intermetallic PdPt3Al4 [R3] | r2SCAN meta-GGA | density of states at the Fermi level: 0.17 per eV per atom